DFT results

1. an O dangling bond (backed by one Hf) with F in place of the O near the interface of amorphous HfO2 on monolayer MoS2, 2.0 Å into the amorphous HfO2 from interface 1: r²SCAN+rVV10 (remark: one site in one model; shallow levels aren't counted) stable charge across the gap of monolayer MoS2 0.00 e